First-principles data

Q: What does PBE give for a Zn-on-Au substitution (site 2 of 3) in Au₅CuSn₆ (R3̄, No. 148) (doped with 20% zinc)?
A: The a is 7.659 Å, the c is 16.24 Å, the avg. dopant–NN distance (8 neighbors) is 2.848 Å and the change in cell volume per atom is -0.922 %.

Task: estimate the PBE result for a sheet of TaSn2S3Se3.
Answer: a 3.651 Å, cell parameter along the b axis 20.08 Å and out-of-plane distance between the outermost atoms 3.356 Å

Task: estimate the PBE result for a vanadium-on-W substitution in sanmartinite (zinc tungstate) (1/4 substitution).
Answer: a 4.695 Å, cell parameter along the b axis 5.800 Å, c 4.953 Å, avg. dopant–NN distance (6 neighbors) 1.941 Å and change in cell volume per atom -1.754 %

Q: What does r2SCAN give for GeHf₂O₆ (C222, No. 21)?
A: The a is 5.998 Å, the cell parameter along the b axis is 10.03 Å, the c is 6.482 Å, the volumetric mass density is 4.475 g/cm³, the average nearest-neighbour interatomic distance is 1.824 Å and the mean separation ⟨d⟩ between germanium and its 4 closest neighbors is 1.739 Å.

Q: What does PBEsol give for Ga₆PAs₅ (P3m1, No. 156)?
A: The a is 3.975 Å and the c is 19.47 Å.

Q: What does PBE give for a B-on-C substitution (site 2 of 5) in SnSi₄C₅ (R3m, No. 160) (1/15 substitution)?
A: The a is 3.203 Å, the c is 39.76 Å, the avg. dopant–NN distance (4 neighbors) is 1.978 Å and the change in cell volume per atom is 1.423 %.

Task: estimate the PBE result for zinc tin arsenide (P3m1, No. 156).
Answer: a 4.192 Å, c 6.900 Å, volumetric mass density 5.281 g/cm³, average nearest-neighbour interatomic distance 2.544 Å and closest atom–atom distance 2.460 Å
Measurements on ZnSnAs2 (chalcopyrite, I-42d) find a density of 5.53 g/cm³ (pycnometric).

Task: estimate the PBEsol result for a Bi-on-Sb substitution in Hf₆NiSb₂ (P6̄2m, No. 189) (doped with 16.7% bismuth).
Answer: a 7.642 Å, c 3.576 Å, avg. dopant–NN distance (9 neighbors) 2.985 Å and change in cell volume per atom 0.608 %